r²SCAN+U predicts that monoclinic AlFeGaO₆Rh (space group No. 8) has a bulk modulus of 185 GPa.

r²SCAN+rVV10 gives tetragonal TlInSe2 (space group I4/mcm) a bulk modulus of 32 GPa.

DFT (r2SCAN) predicts that tetragonal Ni₅S₂Sb (space group No. 139) has a bulk modulus of 40 GPa.

DFT (r2SCAN) gives hexagonal AlAs₃Ni₄ (space group No. 187) a bulk modulus of 149 GPa.